According to HSE06, the (001) surface of tetragonal V$_{4}$Rh$_{4}$Co [I4/mmm, #139] (7.3-Å-thick slab) has an electronic DOS in a window of about ±0.2 eV centered on the Fermi energy of 0.891 states/eV per atom.
According to MS-PBEl, the (110) surface of tetragonal NbAu$_{4}$Ag [P4/mmm, #123] (8.1-Å-thick slab) has a workfunction of 4.6 eV.
According to r2SCAN, a neutral Ge-site vacancy (V$_{\mathrm{Ge}}$) in tetragonal LaZn$_{2}$GaGe [P4/nmm, #129] (40-site supercell, all Δμ = 0 relative to the elemental phases) has an E$_{form}$ of 1.7 eV.
At the PET-OMAD-S (machine-learned potential) level, the (11$\bar{2}$0) surface of rhombohedral HgGaSbTe [R3m, #160] (8.9-Å-thick slab) shows a specific surface energy of 0.3 J/m^2.
According to HSE06, the (100) surface of tetragonal Hf$_{4}$Ru$_{3}$Ir [I4/mmm, #139] (11.4-Å-thick slab) has a calculated E$_{g}$ of 0.0 eV.
At the PBEsol level, Ga2Ge2O7 [C2/c] (remark: doubtful) shows a harmonic average of the effective mass of holes over crystal directions of 7.397 mₑ.
According to rVV10, V substituting for W (next to 6 S) in NbW3S6Se2 [Imm2] (1 in 6) has a substitution energy E$_{sub}$ of -0.2 eV.
According to HSE06, the (110) surface of Ag4Cu [P4/mmm] (4.0 Å film) (remark: doubtful) has an electronic DOS in a window of about ±0.2 eV centered on the Fermi energy of 0.309 states/eV per atom.
At the PBEsol level, tetragonal Rh$_{4}$Co$_{5}$ [I4/mmm, #139] shows a formation energy of 0.1 eV/atom.
At the HSE12s level, the (11$\bar{2}$0) surface of hexagonal YAgAl [P$\bar{6}$m2, #187] (11.4-Å-thick slab) (remark: doubtful: the cells may differ in a second way, such as a distortion that only some of them made, so their differences needn't come from the stated change) shows a workfunction of 3.8 eV.
According to PBEsol, the (110) surface of ScZr4Ru5 [P4/mmm] (9.1 Å film) has a specific surface energy of 2.4 J/m^2.
According to PBEsol, the (010) surface of monoclinic Mo$_{2}$AsS$_{2}$ [P2$_{1}$/m, #11] (6.3-Å-thick slab) has an electronic DOS in a window of about ±0.2 eV centered on the Fermi energy of 0.536 states/eV per atom.
At the rev-vdW-DF2 level, hexagonal ScTi$_{2}$Zn$_{6}$ [P6/mmm, #191] (remark: doubtful: it includes the strain energy of another functional's geometry) shows a formation energy of -0.2 eV/atom.
According to r2SCAN, the (001) surface of orthorhombic TaNb$_{11}$ [Immm, #71] (4.9-Å-thick slab) has a workfunction of 3.5 eV.
According to rSCAN, C11b Cr$_{2}$Al [I4/mmm, #139] has an electronic DOS in a window of about ±0.4 eV centered on the Fermi energy of 0.727 states/eV per atom.
According to GW (G0W0@PBEsol), a neutral O interstitial in LiSb3O8 [P21/c] (48-atom cell) has a calculated maximum gap around the Fermi energy of 2.761 eV and a calculated energy of the lowest unoccupied state relative to the highest occupied state of 2.761 eV.
At the r2SCAN level, the (100) surface of B19 TiPd [Pmma] (6.8 Å film) (remark: doubtful) shows a specific surface energy of 1.9 J/m^2.
At the r²SCAN+D3(BJ) level, a neutral Mg-on-Al antisite defect (Mg$_{\mathrm{Al}}$) (site 1 of 2) in tetragonal MgHf$_{12}$Al$_{3}$ [P4/mmm, #123] (cell size N$_{atoms}$ = 32) shows an electronic DOS in a window of about ±0.4 eV centered on the Fermi energy of 0.736 states/eV per atom.
At the LAK level, orthorhombic MgCu$_{2}$SiS$_{2}$Te$_{2}$ [Fmm2, #42] (remark: doubtful: it includes the strain energy of another functional's geometry) shows a formation energy of -0.5 eV/atom.
At the HISS level, tetragonal VRu$_{2}$Si [P4/mmm, #123] (remark: doubtful) shows an electronic DOS in a window of about ±0.4 eV centered on the Fermi energy of 0.207 states/eV per atom and a spin polarisation in the vicinity of the Fermi level of 94.53 %.
According to PET-MAD-S 1.6 (machine-learned potential), monoclinic Li$_{2}$MgZrSe$_{4}$ [P2/m, #10] has a V/N of 21 Å3/atom.
At the r2SCAN level, tetragonal Nb$_{4}$BSi [P4/mcc, #124] shows a V/N of 15 Å3/atom.
According to r2SCAN, the (110) surface of wolframite-type scandium orthoniobate [P2/c, #13] (11.0-Å-thick slab) has an E$_{vac}$ − E$_{CBM}$ of 3.4 eV.
At the SevenNet-0 (machine-learned potential) level, the (101) surface of tetragonal Rh$_{5}$Zn [P4/mmm, #123] (10.5-Å-thick slab) shows a specific surface energy of 1.8 J/m^2.
According to SevenNet-0 (machine-learned potential), tetragonal BaHgAsF [P4/nmm, #129] has a formation energy of -1.7 eV/atom.
According to WC, a neutral Cd-site vacancy (V$_{\mathrm{Cd}}$) (site 7 of 7) in rhombohedral Cd$_{7}$Se$_{6}$Te [R3m, #160] (cell size N$_{atoms}$ = 42) has a calculated energy of the lowest unoccupied state relative to the highest occupied state of 0.000 eV.
At the PBEsol level, a Zn-on-Al substitution (Zn$_{\mathrm{Al}}$) (site 3 of 5) in monoclinic InAl$_{5}$Sb$_{6}$ [Pm, #6] (site fraction 1/10) shows an a-axis length of 7.584 Å, a length of lattice vector b of 4.380 Å, a c-axis lattice parameter of 10.81 Å, an average distance from the dopant site to its 4 nearest neighbors of 2.626 Å and a ΔV/V (per-atom volumes) of -0.695 %.
According to PET-OMat-S (machine-learned potential), a neutral Ge vacancy (site 1 of 4) in SnGe4S4Se [Cm] (30-atom cell, from the pure elements) (remark: doubtful: it includes the strain energy of another functional's geometry) has an E$_{form}$ of 0.2 eV.
At the SCAN+rVV10 level, a neutral Ag-site vacancy (V$_{\mathrm{Ag}}$) (site 2 of 2) in triclinic AgH$_{2}$SO$_{5}$ [P$\bar{1}$, #2] (cell size N$_{atoms}$ = 36) shows a cell spin magnetic moment of 1 Bohr magnetons and a maximum site-projected spin moment of 0.479 Bohr magnetons.
At the HSE06 level, a neutral Te-site vacancy (V$_{\mathrm{Te}}$) (site 1 of 3) in monoclinic Zn$_{2}$SeTe [Cm, #8] (36-site supercell, all Δμ = 0 relative to the elemental phases) (remark: doubtful: it includes the strain energy of another functional's geometry) shows an E$_{form}$ of 2.9 eV.
At the HSE06 level, a Sc-on-Mo substitution (Sc$_{\mathrm{Mo}}$) (site 4 of 5) in a sheet of Mo$_{5}$Se$_{8}$Te$_{2}$ (Sc doping level: 10%) shows a calculated maximum gap around the Fermi energy of 1.154 eV and a calculated energy of the lowest unoccupied state relative to the highest occupied state of 0.000 eV.
According to PBEsol, the (010) surface of orthorhombic Fe$_{5}$NiAl$_{6}$ [Cmmm, #65] (12.1-Å-thick slab) has a specific surface energy of 2.3 J/m^2.